DFT results

Q: What does HSE06-D3//r²SCAN+rVV10 give for N₂O/m-ZrO₂(1̄11) (clean surface) (molecular adsorption, coverage 0.75 nm⁻²)?
A: The E_ad (negative values indicate attraction to the surface) is -0.51 eV.

Task: estimate the ωB97M-V//r²SCAN+rVV10 result for pyrrole adsorbed on dried amorphous SiO2, with strained, exposed Si and 1.4 free OH per nm² (molecular adsorption, coverage 0.69 nm⁻²) (remark: the same calculation in r2SCAN+rVV10 missed its lab check; one small patch, and a learned potential made the glass; the surface is metastable, as it has a lower form).
Answer: E_ad (negative values indicate attraction to the surface) -0.84 eV

Q: What does ωB97M-V//r²SCAN+rVV10 give for N₂/hydroxylated bixbyite Y₂O₃(111), bridging OH density 3.1 nm⁻² (molecular adsorption, coverage 0.52 nm⁻²) (remark: not checked against measurements)?
A: The E_ad (negative values indicate attraction to the surface) is -0.25 eV.

Q: What does rev-vdW-DF2 give for EtCOOH adsorbed on Mo(110), with half a layer of O in threefold hollows (2×1) (molecular adsorption, coverage 0.89 nm⁻²) (remark: not checked against measurements)?
A: The E_ad (negative values indicate attraction to the surface) is -1.35 eV.

Q: What does rev-vdW-DF2//r²SCAN+rVV10 give for In(NMe2)3 adsorbed on bare β-Ga2O3(010) (molecular adsorption, coverage 0.73 nm⁻²) (remark: not checked against measurements; counts from the monomer, though the vapour can be largely dimers; the surface is metastable, as it has a lower form)?
A: The E_ad (negative values indicate attraction to the surface) is -5.23 eV.

Task: estimate the rev-vdW-DF2 result for PH₃ on clean Ru(0001) (molecular adsorption, coverage 0.99 nm⁻²) (remark: the same calculation in r2SCAN+rVV10 missed its lab check; at best metastable, as a reacted form is lower in r2SCAN+rVV10).
Answer: E_ad (negative values indicate attraction to the surface) -1.64 eV

Task: estimate the r²SCAN+rVV10 result for fluorine adatom on a clean platinum (111) surface (surface concentration 0.94E14 cm-2) (remark: this method missed its lab check; the program warned about an electronic state).
Answer: E_ad (negative values indicate attraction to the surface) -2.96 eV and adsorption energy relative to ½ F₂ -2.09 eV

Task: estimate the r²SCAN+rVV10//rev-vdW-DF2 result for AlCl adsorbed on W(110) (remark: the same calculation in rev-vdW-DF2 missed its lab check).
Answer: adsorption energy, with more negative values meaning stronger binding -3.39 eV and formation energy with Al(s), HCl(g) and H₂(g) as reference states -2.62 eV

Task: estimate the r²SCAN+rVV10 in VASP result for Al(NMe2)3 adsorbed on amorphous Al2O3 with 7.2 OH per nm² (molecular adsorption, coverage 0.90 nm⁻²) (remark: not checked against measurements; one small patch, and a learned potential made the glass; counts from the monomer, though the vapour can be largely dimers; the surface is metastable, as it has a lower form; at best metastable, as a reacted form is lower in r2SCAN+rVV10; a bond of the surface opens).
Answer: E_ad (negative values indicate attraction to the surface) -2.46 eV

Task: estimate the rev-vdW-DF2//r²SCAN+rVV10 result for SiF₂ adsorbed on silicon (100)-(2×1) with one OH and one H on every dimer, the OH groups lined up on the same side of the row (molecular adsorption, coverage 0.85 nm⁻²) (remark: not checked against measurements; at best metastable, as a reacted form is lower in r2SCAN+rVV10).
Answer: E_ad (negative values indicate attraction to the surface) -0.89 eV

Q: What does rev-vdW-DF2//r²SCAN+rVV10 give for SiMe3(NHSiMe3) adsorbed on 4H-SiC(0001), with one H on each top Si atom (molecular adsorption, coverage 0.64 nm⁻²) (remark: not checked against measurements)?
A: The E_ad (negative values indicate attraction to the surface) is -0.40 eV.

Q: What does RPBE//rev-vdW-DF2 give for CH₃CH₂CH₃_ads on copper (111) (remark: the same calculation in rev-vdW-DF2 missed its lab check)?
A: The adsorption energy, with more negative values meaning stronger binding is 0.23 eV and the energy of formation from CH₄(g) and H₂(g) is 1.83 eV.

Task: estimate the RPBE//rev-vdW-DF2 result for SiClI₃ adsorbed on the (101̄2) facet of NbSi₂ with Si as the terminating layer (remark: the same calculation in rev-vdW-DF2 missed its lab check).
Answer: adsorption energy, with more negative values meaning stronger binding 0.33 eV and E_f (vs. HCl(g), SiH₄(g), HI(g), H₂(g)) -2.07 eV

Q: What does r²SCAN+rVV10 give for CF₂ on the rutile SnO₂ (110) surface, bare (molecular adsorption, coverage 0.78 nm⁻²) (remark: not checked against measurements; electrons probably enter the slab's conduction band, so it's sensitive to the cell and method; a lower structure may have been missed; depends on the slab's thickness; a bond of the surface opens)?
A: The E_ad (negative values indicate attraction to the surface) is -2.95 eV.

Task: estimate the HSE06-D3//r²SCAN+rVV10 result for CO adsorbed on aminated monoclinic HfO2(001), with 3.8 bridging NH2 and 3.8 bridging OH per nm² (coverage 0.95 per nm², intact) (remark: not checked against measurements; the surface is metastable, as it has a lower form).
Answer: E_ad (negative values indicate attraction to the surface) -0.39 eV

Task: estimate the optB88-vdW//rev-vdW-DF2 result for SiH₃Cl adsorbed on the Cl-precovered Si-terminated C54-TiSi₂(111) surface (10.3 Cl/nm²) (1.36 nm² of surface per periodic cell) (remark: the same calculation in rev-vdW-DF2 missed its lab check on clean surfaces; the surface itself rearranges; the layer rearranges into a lower form than its reference; the layer has a lower arrangement that the search missed; may include a further rebuilding of the surface).
Answer: adsorption energy, with more negative values meaning stronger binding -0.48 eV

Task: estimate the r²SCAN+rVV10 result for HfBr4 adsorbed on β-Si3N4(0001) with 6.0 NH2 and 6.0 NH per nm² (coverage 0.67 per nm², intact) (remark: not checked against measurements).
Answer: E_ad (negative values indicate attraction to the surface) -1.29 eV

Task: estimate the ωB97M-V//r²SCAN+rVV10 result for WF6 adsorbed on a free monolayer of MoS2 (coverage 0.72 per nm², intact) (remark: not checked against measurements).
Answer: E_ad (negative values indicate attraction to the surface) -0.31 eV

Q: What does rev-vdW-DF2 give for InMe3 adsorbed on bare CoSi2(111), ending in a Si-Co-Si trilayer (molecular adsorption, coverage 0.91 nm⁻²) (remark: not checked against measurements; at best metastable, as a reacted form is lower in r2SCAN+rVV10)?
A: The E_ad (negative values indicate attraction to the surface) is -0.79 eV.

Q: What does RPBE give for CF/TiN(100), clean surface (molecular adsorption, coverage 0.86 nm⁻²) (remark: the same calculation in r2SCAN+rVV10 missed its lab check; at best metastable, as a reacted form is lower in r2SCAN+rVV10)?
A: The E_ad (negative values indicate attraction to the surface) is -2.94 eV.

Task: estimate the HSE06-D3//r²SCAN+rVV10 result for HCl on the GaN(0001) surface with three Cl atoms per four top-layer Ga (molecular adsorption, coverage 0.95 nm⁻²) (remark: not checked against measurements; the slab has an unscreened polarization field).
Answer: E_ad (negative values indicate attraction to the surface) -0.22 eV

Task: estimate the RPBE//rev-vdW-DF2 result for Al(CH3CH(CH2)CH3)3 adsorbed on Al/Ni-terminated NiAl(110) precovered with 12.2 Al per nm² (1.64 nm² of surface per periodic cell) (remark: the same calculation in rev-vdW-DF2 missed its lab check on clean surfaces).
Answer: adsorption energy, with more negative values meaning stronger binding 0.47 eV

Q: What does rev-vdW-DF2//r²SCAN+rVV10 give for H₂O adsorbate on a substrate-free WS₂ monolayer (molecular adsorption, coverage 0.72 nm⁻²) (remark: not checked against measurements)?
A: The E_ad (negative values indicate attraction to the surface) is -0.13 eV.

Q: What does rev-vdW-DF2//r²SCAN+rVV10 give for AlCl₃ on 1L h-BN, free-standing (molecular adsorption, coverage 0.74 nm⁻²) (remark: not checked against measurements; counts from the monomer, though the vapour can be largely dimers)?
A: The E_ad (negative values indicate attraction to the surface) is -0.71 eV.

Task: estimate the ωB97M-V//r²SCAN+rVV10 result for HfCl₄ on AlN(0001), top Al atoms three-quarters NH₂-terminated and one-quarter NH₃-terminated (molecular adsorption, coverage 1.00 nm⁻²) (remark: not checked against measurements; the slab has an unscreened polarization field).
Answer: E_ad (negative values indicate attraction to the surface) -1.86 eV

Task: estimate the r²SCAN+rVV10 result for SF₆ adsorbed on the Ir(111)(2×2)-O surface with O in fcc hollows at 1/4 ML (molecular adsorption, coverage 0.98 nm⁻²) (remark: not checked against measurements).
Answer: E_ad (negative values indicate attraction to the surface) -0.36 eV

Q: What does rev-vdW-DF2 give for PF₃ on CsCl-structured RuSi(110), mixed Ru/Si termination (remark: this method missed its lab check)?
A: The adsorption energy, with more negative values meaning stronger binding is -1.55 eV and the ΔE_form with HF, PH₃ and H₂ gases as the energy reference is -2.96 eV.

Task: estimate the ωB97M-V//r²SCAN+rVV10 result for atomic H adsorbed on Si0.5Ge0.5(100)-(2×1), with one H on each dimer atom (coverage 0.82 per nm²) (remark: not checked against measurements; one random arrangement of the alloy; a bond of the surface opens).
Answer: E_ad (negative values indicate attraction to the surface) -1.50 eV and adsorption energy relative to ½ H₂ 0.85 eV

Task: estimate the rev-vdW-DF2 result for C2H6 adsorbed on bare Rh(111) (coverage 1.01 per nm², intact) (remark: the same calculation in r2SCAN+rVV10 missed its lab check).
Answer: E_ad (negative values indicate attraction to the surface) -0.29 eV

Q: What does optB88-vdW//rev-vdW-DF2 give for Si2H6 adsorbed on Si-terminated tetragonal MoSi2(112) precovered with 4.0 N(CH3)2 per nm² (1.24 nm² of surface per periodic cell) (remark: the same calculation in rev-vdW-DF2 missed its lab check on clean surfaces)?
A: The adsorption energy, with more negative values meaning stronger binding is -0.46 eV and the change in adsorbate binding energy from the clean surface (positive = weakened, negative = strengthened) is 0.00 eV.

Q: What does rev-vdW-DF2//r²SCAN+rVV10 give for aniline adsorbed on chlorinated rutile TiO2(110), with 2.6 terminal Cl and 2.6 bridging Cl per nm² (coverage 0.87 per nm², intact) (remark: not checked against measurements; depends on the slab's thickness)?
A: The E_ad (negative values indicate attraction to the surface) is -1.48 eV.

Task: estimate the r²SCAN+rVV10//rev-vdW-DF2 result for Al(Me-amd)Cl2 adsorbed on Al-terminated RuAl(100) (Me-amd: N,N'-dimethylacetamidinate) (remark: the same calculation in rev-vdW-DF2 missed its lab check).
Answer: adsorption energy, with more negative values meaning stronger binding -2.46 eV and E_f [Al(s)/CH₄(g)/NH₃(g)/HCl(g)/H₂(g) references] -1.07 eV